ωB97M-V//ωB97X-D3(BJ) predicts that the gas-phase dissociative ionization e⁻ + BCl2(NHtBu) → BCl(NHtBu) + Cl⁺ + 2 e⁻ (remark: not checked against measurements) has a 0 K thermochemical threshold energy of 18.20 eV. CCSD(T)//ωB97X-D3(BJ) gives the gas-phase ion-pair formation e⁻ + BMe(OMe) → B(OMe)⁺ + CH3⁻ + e⁻ (remark: not checked against measurements) a 0 K thermochemical threshold energy of 11.27 eV. PBE0-D3(BJ)//ωB97X-D3(BJ) gives the reaction TeHF(g) + e⁻ → TeH⁺(g) + F(g) + 2e⁻ (remark: not checked against measurements) a 0 K thermochemical threshold energy of 12.34 eV. B2GP-PLYP-D3(BJ)//ωB97X-D3(BJ) predicts that the gas-phase dissociative ionization e⁻ + Ir(EtCp)(C2H4) → Ir(C2H4) + EtCp⁺ + 2 e⁻ (remark: not checked against measurements; a ground state's spin is unsure) has a 0 K thermochemical threshold energy of 12.00 eV. r²SCAN-D4//ωB97X-D3(BJ) predicts that the gas-phase dissociative ionization e⁻ + HfCl3(SMe) → HfCl2(SMe)⁺ (rearranged) + Cl + 2 e⁻ (remark: not checked against measurements) has a 0 K thermochemical threshold energy of 12.49 eV. PBE0-D3(BJ)//ωB97X-D3(BJ) gives dissociative electron capture by gaseous RuH(CO)₃ to give Ru(CO)₃ + H⁻ (remark: not checked against measurements) a 0 K thermochemical threshold energy of 2.00 eV. PBE0-D3(BJ)//ωB97X-D3(BJ) predicts that the gas-phase dissociative electron attachment e⁻ + RuO2I2 → RuOI2⁻ + O (remark: not checked against measurements) has a 0 K thermochemical threshold energy of 0.89 eV. B2GP-PLYP-D3(BJ)//ωB97X-D3(BJ) gives the gas-phase dissociative electron attachment e⁻ + Ga(OiPr) → Ga⁻ + OiPr (remark: not checked against measurements; an atom's spin-orbit lowering may be too small) a 0 K thermochemical threshold energy of 4.08 eV.